First-principles data

Task: estimate the r²SCAN+rVV10 result for zinc substituting for magnesium (Zn_Mg) (site 4 of 4) in Ag4Ca3Mg7 (space group C2/m, no. 12) (1 in 21).
Answer: DOS within ~0.4 eV of E_F 0.491 states/eV per atom

Task: estimate the r2SCAN result for Al2Co3Nb (space group P4/mmm, no. 123).
Answer: DOS within ~0.4 eV of E_F 0.520 states/eV per atom

Task: estimate the AM05 result for Pb3S2Se2Sn (space group Cmmm, no. 65).
Answer: calculated energy gap between occupied and unoccupied states 0.074 eV

Task: estimate the MACE-MPA-0 (machine-learned potential) result for O substituting for P (site 2 of 2) in Ga4NP2As (space group Cm) (1 in 8).
Answer: substitution energy -1.88 eV

Task: estimate the PBEsol result for Cr3Mo4Ta2V2W5 (space group I-42m, no. 121).
Answer: formation enthalpy -0.01 eV/atom

Q: What does PBEsol give for a (111)-oriented CHf2Rh6 surface (space group Fm-3m, no. 225) (4.6 Å film)?
A: The surface energy σ is 2.53 J/m^2.

Task: estimate the r2SCAN result for CuNiPt7 (space group Imm2, no. 44).
Answer: mean bond length at the Pt site for 12-fold coordination 2.742 angstrom

Q: What does vdW-DF2 give for a (001)-oriented Ag2Au6Zn3 surface (space group C2/m, no. 12) (10.3 Å film) (remark: doubtful: it includes the strain energy of another functional's geometry)?
A: The surface energy σ is 0.30 J/m^2.

Q: What does PBEsol give for a (11-20)-oriented AlB4Mg surface (space group P6/mmm, no. 191) (7.6 Å film)?
A: The surface energy σ is 2.73 J/m^2.

Task: estimate the r2SCAN result for BaPo (space group Fm-3m).
Answer: unit-cell parameter a 7.202 angstrom
In the lab, it shows a = 7.119 Å (NaCl type, 298 K).

Task: estimate the HSE06 result for antimony substituting for phosphorus (Sb_P) (site 3 of 3) in AgCa2Cu3P4 (space group P-4m2, no. 115) (25% Sb).
Answer: DOS within ~0.4 eV of E_F 0.255 states/eV per atom

Q: What does HSE06 give for a (110)-oriented Cl6Fr2Ni surface (space group Fm-3m, no. 225) (7.3 Å film)?
A: The calculated E_g is 2.23 eV.

Task: estimate the rMS-RPBEl result for a neutral gold vacancy (V_Au) (next to 12 Au) in Au7Ni (space group Fm-3m, no. 225) (32-atom cell) (remark: doubtful: the average over energy may be far from the value at the Fermi level itself, and can even change the other way).
Answer: DOS within ~0.4 eV of E_F 0.582 states/eV per atom

Task: estimate the PBEsol result for an atomically thin sheet of Ge2Sb3ScTe8 (space group Cm, no. 8) (1 layer) (remark: doubtful).
Answer: CBM depth below vacuum 4.48 eV

Task: estimate the PET-MAD-S 1.6 (machine-learned potential) result for Al3GaIn3N7 (space group Cm, no. 8).
Answer: elastic-constant Debye temperature T_D 567.3 K

Task: estimate the HSE06 result for a (100)-oriented BaPt4Si4 surface (space group I4/m, no. 87) (12.7 Å film) (remark: doubtful).
Answer: DOS within ~0.2 eV of E_F 0.249 states/eV per atom

Task: estimate the r²SCAN+rVV10 result for K2O6RuSc (space group Fm-3m, no. 225).
Answer: DOS within ~0.4 eV of E_F 0.389 states/eV per atom

Q: What does EAM (force field) give for a (010)-oriented Co4Ni3Pd surface (space group C2/m, no. 12) (6.3 Å film)?
A: The surface energy σ is 2.05 J/m^2.

Task: estimate the HSE12s result for the (001) surface of FeIr2 (space group C2/m) (12.1 Å film) (remark: not the ground state).
Answer: magnetic moment per atom 1.39 Bohr magnetons per atom

Task: estimate the r2SCAN result for a (010)-oriented CoGa2Mg surface (space group P2_1/c, no. 14) (10.7 Å film).
Answer: DOS within ~0.2 eV of E_F 0.485 states/eV per atom

Task: estimate the LDA result for AlCu4Ni2 (space group R3m, no. 160).
Answer: DOS within ~0.4 eV of E_F 0.717 states/eV per atom, spin polarisation near the Fermi level -9.09 % and highest spin magnetic moment among all atomic sites 0.187 Bohr magnetons

Task: estimate the PBEsol result for ZrTiPd2 (space group P4/mmm) (remark: without LO-TO splitting).
Answer: maximum zone-center phonon frequency (no LO-TO splitting) 246 cm^-1

Q: What does r2SCAN give for nitrogen substituting for oxygen (N_O) (site 1 of 4) in CuO7P2Zn (space group C2, no. 5) (1 in 28)?
A: The substitution energy is 4.44 eV.

Q: What does PBEsol give for arsenic substituting for oxygen (As_O) in delafossite CuO2Y (space group R-3m, no. 166) (1 in 14)?
A: The total magnetic moment per cell is 1 Bohr magnetons and the highest spin magnetic moment among all atomic sites is 0.206 Bohr magnetons.

Task: estimate the r²SCAN+SOC result for a neutral hydrogen interstitial defect (H_i) in ordered Cd0.875Hg0.125Se0.875Te0.125 (space group P3m1, no. 156) (48-atom cell, from the pure elements) (remark: doubtful: it includes the strain energy of another functional's geometry).
Answer: defect formation enthalpy ΔH_f 1.87 eV

Q: What does r2SCAN give for cadmium substituting for gold (Cd_Au) in Ag3AuSe2 (space group R32, no. 155) (1 in 4)?
A: The unit-cell parameter a is 7.350 angstrom, the cell parameter along the c axis is 8.633 angstrom, the ⟨d_NN⟩ (dopant site, 2-fold coordination) is 2.600 angstrom and the relative change in volume per atom is 0.660 %.

Task: estimate the PET-OMat-S (machine-learned potential) result for bismuth substituting for arsenic (Bi_As) (site 1 of 3) in As3B6PSb2 (space group P3m1, no. 156) (1 in 12).
Answer: substitution energy 2.22 eV

Task: estimate the MACE-MPA-0+D3(BJ) (machine-learned potential) result for a neutral vanadium self-interstitial in CoSiV (space group R-3m, no. 166) (24-atom cell, from the pure elements).
Answer: defect formation enthalpy ΔH_f -0.94 eV

Task: estimate the r2SCAN result for AgCu2Al3In (space group Amm2).
Answer: V/N 15.9 Å³ per atom

Q: What does r2SCAN give for a neutral zirconium vacancy (V_Zr) (site 1 of 2) in C2InSeZr4 (space group P-6m2, no. 187) (32-atom cell)?
A: The average displacement of first-nearest-neighbor atoms away from the defect site is 0.131 angstrom and the largest displacement magnitude among host-lattice atoms is 0.131 angstrom.

Task: estimate the r2SCAN result for a neutral barium self-interstitial (Ba_i) in Ba6NNa16 (space group Im-3m, no. 229) (46-atom cell, from the pure elements) (remark: doubtful: a label or description may not fit the structure that was computed).
Answer: defect formation enthalpy ΔH_f 0.96 eV

Task: estimate the r2SCAN result for a (001)-oriented AlPd4 surface (space group P2_13, no. 198) (9.9 Å film).
Answer: DOS within ~0.2 eV of E_F 0.466 states/eV per atom